Calculated properties

Compound, Space group, System, Functional, Result
intermetallic Ru4IrCo, "P3m1, #156", "uniaxial ε_[11-20] = -2.4%, ε⊥ = 0", DFT-PBEsol, mean nearest-neighbor separation 2.563 Å; distance from cobalt to the closest atom in its first coordination shell 2.506 Å; longest Co bond length in the first coordination shell 2.663 Å
intermetallic GdCoPb5, "P4/mmm, #123", in the unit cell of GdCoIn5, DFT-PBEsol, mean nearest-neighbor separation 2.832 Å; average first-shell bond length around the Pb site 3.098 Å
aluminum gallium nitride (AlGa3N4), "Amm2, #38", in the unit cell of AlIn3N4, hybrid DFT (HSE06), mean nearest-neighbor separation 2.061 Å; Ga-site bond length averaged over the 4 nearest neighbours 2.104 Å
barium gallium telluride (BaGa2Te4), "Cccm, #66", in the unit cell of SrGa2Te4, DFT (r2SCAN), mean nearest-neighbor separation 2.750 Å; Ba-site bond length averaged over the 8 nearest neighbours 3.526 Å
CdZn3O4, R-3m, "+2% biaxial strain in the (0001) plane, other dimensions held", DFT (r2SCAN), mean nearest-neighbor separation 2.202 Å; distance from cadmium to the closest atom in its first coordination shell 2.354 Å; longest Cd bond length in the first coordination shell 2.354 Å
Rb2K2AgAuAs2, Pm, on the lattice of Rb2K2AgAuP2, hybrid DFT (HSE06), mean nearest-neighbor separation 2.965 Å; As-site bond length averaged over the 2 nearest neighbours 2.510 Å
MgSi12, -, sheet, DFT (r2SCAN), mean nearest-neighbor separation 2.299 Å; thickness excluding van der Waals radii 4.173 Å; a 6.723 Å; Si-site bond length averaged over the 3 nearest neighbours 2.241 Å
copper indium fluoride (CuInF4), "P-43m, #215", under 4 GPa pressure, DFT (r2SCAN), mean nearest-neighbor separation 1.953 Å
TiMo2Si3Ge3, C2, "+2.4% uniaxial strain along [010], other dimensions held", DFT (r2SCAN), mean nearest-neighbor separation 2.569 Å; distance from silicon to the closest atom in its first coordination shell 2.557 Å; longest Si bond length in the first coordination shell 2.875 Å
chalcopyrite silver aluminum selenide, "I-42d, #122", "uniaxial ε_[110] = +1.6%, ε⊥ = 0", hybrid DFT (HSE06), mean nearest-neighbor separation 2.474 Å; distance from silver to the closest atom in its first coordination shell 2.685 Å; longest Ag bond length in the first coordination shell 2.699 Å
hafnium zirconium nitride (HfZrN2), "C2/m, #12", "+1% (001) biaxial strain, out-of-plane dimension fixed", DFT (r2SCAN), mean nearest-neighbor separation 2.257 Å; distance from nitrogen to the closest atom in its first coordination shell 2.228 Å; longest N bond length in the first coordination shell 2.346 Å
In2Al3As3Sb2, Imm2, "+1.5% biaxial strain in the (001) plane, other dimensions held", hybrid DFT (HSE06), mean nearest-neighbor separation 2.602 Å; distance from indium to the closest atom in its first coordination shell 2.667 Å; longest In bond length in the first coordination shell 2.789 Å
Mn2V2Se3S3, Pm, on the lattice of Co2V2Se3S3, DFT (r2SCAN), mean nearest-neighbor separation 2.353 Å
Ag2Te2S, "C2/m, #12", "uniaxial ε_[010] = +3%, ε⊥ = 0", DFT (r2SCAN), mean nearest-neighbor separation 2.582 Å; distance from sulfur to the closest atom in its first coordination shell 2.429 Å; longest S bond length in the first coordination shell 2.747 Å
barium manganese nickel arsenide (BaMnNiAs2), "I-4m2, #119", 120° spin spiral, DFT-PBEsol, mean nearest-neighbor separation 2.571 Å
MgZrF6, P4/mmm, "+2.4% biaxial strain in the (001) plane, other dimensions held", hybrid DFT (HSE06), mean nearest-neighbor separation 2.018 Å; distance from magnesium to the closest atom in its first coordination shell 2.082 Å; longest Mg bond length in the first coordination shell 2.152 Å